DFT results

[PBEsol+SOC] GdP₅ (P2₁/m), (001) surface, film thickness 5.2 Å (remark: doubtful: the cells may differ in a second way, such as a distortion that only some of them made, so their differences needn't come from the stated change): surface energy σ = 0.97 J/m²
[DFT (PBEsol)] Ba2AuSb (Fm-3m), (110) surface, 5.7 Å film: surface energy σ = 0.48 J/m²
[r2SCAN meta-GGA] TiVMoCo (P4mm), (110) surface, film thickness 10.6 Å: surface energy σ = 2.43 J/m²
[PET-OMAD-S (machine-learned potential)] Mg₂Pd (I4/mcm), (101) surface, film thickness 8.4 Å: surface energy σ = 1.04 J/m²